crystal	system	theory	remark	result
clean monoclinic HfO2(001) surface	Cl atom (bonded to 2 Hf of the surface) of reacted TiCl4 (split into Cl3Ti (on Hf and O) and Cl (on Hf)), at a coverage of 0.95/nm²	HSE06 ΔSCF on r²SCAN+rVV10 geometries	not checked against measurements; the surface is metastable, as it has a lower form; other products may be lower	core-level Cl 2p3/2 binding-energy shift (relative to Cl bonded to Ti in gaseous TiCl4) -2.34 eV
clean (111) surface of iridium	Cl atom (bonded to Al) of intact adsorbed AlCl3, at a coverage of 0.98/nm²	RPBE ΔSCF on r²SCAN+rVV10 geometries	not checked against measurements	core-level Cl 2p3/2 binding-energy shift (relative to Cl bonded to Al in gaseous AlCl3, after adding the adsorbate-free surface's work function) -2.77 eV
bare Ru(0001)	Cl atom (bonded to Si, and to Ru of the surface; one of 2 alike) of intact adsorbed Si(nPr)Cl3, coverage 0.99 per nm²	RPBE ΔSCF on r²SCAN+rVV10 geometries	not checked against measurements; at best metastable, as a reacted form is lower	core-level Cl 2p3/2 binding-energy shift (relative to Cl bonded to Si in gaseous Si(nPr)Cl3, after adding the adsorbate-free surface's work function) -0.87 eV
clean (100) surface of silicon with p(2×2) ordering of buckled dimers	Cl atom (bonded to Si of the surface) of reacted SiCl4 (split into Cl3Si (on Si) and Cl (on Si)), at a coverage of 0.85/nm²	r²SCAN ΔSCF on r²SCAN+rVV10 geometries	not checked against measurements; other products may be lower	core-level Cl 2p3/2 binding-energy shift (relative to Cl bonded to Si in gaseous SiCl4) -2.72 eV; initial-state part of the Cl 2p3/2 shift (relative to Cl bonded to Si in gaseous SiCl4) -0.56 eV; final-state (screening) part of the Cl 2p3/2 shift (relative to Cl bonded to Si in gaseous SiCl4) -2.16 eV